TiMo2RuN4 (P-3m1), B substituting for N (next to 3 Mo and 3 Ru), 1 in 16 / DFT (PBEsol) / density of states within about 0.4 eV of the Fermi energy 0.558 states/eV per atom
Hf$_{3}$Si (I4/mmm, No. 139) / DFT (r2SCAN) / density of states within about 0.4 eV of the Fermi energy 0.730 states/eV per atom
BaPtSn$_{3}$ (I4mm, No. 107), neutral Pt antisite on the Sn site (9-fold site), 25-atom supercell / r2SCAN+rVV10+SOC / density of states within about 0.4 eV of the Fermi energy 0.364 states/eV per atom
OsRuFe$_{2}$P$_{4}$ (Pm, No. 6) / hybrid DFT (HSE06) / density of states within about 0.4 eV of the Fermi energy 0.149 states/eV per atom / spin polarization P close to the Fermi level -10.57 % / highest spin magnetic moment among all atomic sites 1.134 μB
Sr3YPd4 (Cm) / optB88-vdW / density of states within about 0.4 eV of the Fermi energy 0.409 states/eV per atom
Mg$_{2}$ScPd (Cmcm, No. 63), Ti incorporated on the Sc sublattice, 1 of 6 replaced / LAK / density of states within about 0.4 eV of the Fermi energy 0.634 states/eV per atom
Nb$_{4}$N$_{5}$ (I4/m, No. 87), Sn incorporated on the Nb sublattice, 1 of 16 replaced / hybrid DFT (HSE06) / density of states within about 0.4 eV of the Fermi energy 0.140 states/eV per atom
Eu$_{2}$Rh$_{2}$Al$_{8}$Si$_{3}$Ge (I4mm, No. 107) / DFT (PBEsol) / density of states within about 0.4 eV of the Fermi energy 0.608 states/eV per atom / spin polarization P close to the Fermi level 61.55 % / highest spin magnetic moment among all atomic sites 6.504 μB / mixing enthalpy with respect to P4/mmm EuRhAl$_{4}$Si$_{2}$ and P4/mmm EuRhAl$_{4}$Ge$_{2}$ 0.513 meV/atom
CaCo2BP (I4mm), Pd substituting for Co, 1 in 10 / AM05 / density of states within about 0.4 eV of the Fermi energy 0.462 states/eV per atom
Mg$_{5}$HfAu$_{6}$ (P-1, No. 2) / r2SCAN+rVV10 / density of states within about 0.4 eV of the Fermi energy 0.349 states/eV per atom
Zr$_{2}$TiSnTe$_{8}$ (P2/m, No. 10), As incorporated on the Te sublattice (next to 1 Sn, 1 Ti and 1 Zr), 1 of 16 replaced / HSE06+D3(BJ) / density of states within about 0.4 eV of the Fermi energy 0.322 states/eV per atom
Pb2CdS2Se (I4/mmm), Bi substituting for Pb, 1 in 10 / HSEsol / density of states within about 0.4 eV of the Fermi energy 0.154 states/eV per atom
Ti$_{2}$IrRhCo$_{2}$Al$_{2}$ (P-4m2, No. 115), neutral Al antisite on the Co site (site 1 of 2), 32-atom supercell / DFT (r2SCAN) / density of states within about 0.4 eV of the Fermi energy 0.315 states/eV per atom / spin polarization P close to the Fermi level 92.09 % / net spin magnetisation per cell 8 μB / highest spin magnetic moment among all atomic sites 1.346 μB
Y$_{2}$ScGa$_{2}$ (P4/mbm, No. 127), neutral missing Ga atom, 30-atom supercell / r2SCAN-L / density of states within about 0.4 eV of the Fermi energy 0.914 states/eV per atom
TiTaRu$_{6}$ (P4/mmm, No. 123), neutral interstitial C, 32-atom supercell / HSE12 / density of states within about 0.4 eV of the Fermi energy 0.655 states/eV per atom
MgCu$_{2}$Zn$_{10}$ (P-1, No. 2), neutral Mg antisite on the Cu site, 26-atom supercell / DFT (PBEsol) / density of states within about 0.4 eV of the Fermi energy 0.307 states/eV per atom
Y$_{3}$Ni$_{2}$AuIn$_{3}$ (P31m, No. 157), neutral missing Ni atom, 27-atom supercell / hybrid DFT (HSE06) / density of states within about 0.4 eV of the Fermi energy 0.472 states/eV per atom
Mg$_{4}$Sc$_{3}$Ag (P4/mmm, No. 123), Hf incorporated on the Sc sublattice (14-fold site), 1 of 12 replaced / AM05 / density of states within about 0.4 eV of the Fermi energy 0.845 states/eV per atom
La5Si3O (P63/mcm) / DFT (PBEsol) / density of states within about 0.4 eV of the Fermi energy 0.703 states/eV per atom
Pt$_{3}$Se$_{4}$ (I4$_{1}$/amd, No. 141), Cu incorporated on the Pt sublattice (6-fold site), 1 of 12 replaced / DFT (LDA) / density of states within about 0.4 eV of the Fermi energy 0.413 states/eV per atom
Pd$_{9}$Cu$_{2}$Bi (P4/mmm, No. 123) / hybrid DFT (HSE06) / density of states within about 0.4 eV of the Fermi energy 0.541 states/eV per atom
GdNi$_{3}$PdIn (R3m, No. 160) / HISS / density of states within about 0.4 eV of the Fermi energy 0.330 states/eV per atom / spin polarization P close to the Fermi level 11.00 % / highest spin magnetic moment among all atomic sites 7.039 μB
Cr3Si-type V$_{3}$Pt, Pd incorporated on the vanadium sublattice, 1 of 24 replaced / DFT (r2SCAN) / density of states within about 0.4 eV of the Fermi energy 1.080 states/eV per atom
Ni$_{3}$Ag$_{3}$Au$_{2}$In$_{16}$ (I222, No. 23) / DFT (PBEsol) / density of states within about 0.4 eV of the Fermi energy 0.414 states/eV per atom / mixing enthalpy with respect to Ibam Ag$_{3}$AuIn$_{8}$ and Ibam Ni$_{3}$AuIn$_{8}$ 20.71 meV/atom